DFT results

According to PET-OMat-S (machine-learned potential), zinc-blende FeN (F-43m) (+1.6% uniaxial strain along [110], other dimensions held) has a strain energy per atom of 2.420 meV/atom and a uniaxial stress σ (positive in tension) of 5.260 GPa.
At the EAM (force field) level, Fe₃Co₂Ni (Cmmm) (-1.5% [010] uniaxial strain, lateral dimensions fixed) (remark: doubtful: it relaxed to a cell whose proportions differ from the given one's by over 8%) shows a strain energy per atom of 2.430 meV/atom and a uniaxial stress σ (positive in tension) of -4.617 GPa.
At the GGA-PBEsol level, mullite-type Bi₂Al₄O₉ (+2% biaxial (001) strain at constant perpendicular cell length) (remark: doubtful) shows a strain energy per atom of 6.975 meV/atom.
According to GGA-PBE, GeTiO4 (F-43m) (-1.5% biaxial strain in the (001) plane) has a strain energy per atom of 2.480 meV/atom and a mean biaxial stress (tension positive) of -1.032 GPa.